Calculated properties

crystal	space group	system	method	remark	free-to-bound emission linewidth at 300 K (electron capture in charge state +1) [eV]
LaSb₅O₁₂	R3̄m, rhombohedral	sulfur-for-oxygen substitution, 18h site at (0.13, 0.87, 0.72)	r²SCAN with HSE06 band edges	further charges may be stable	0.58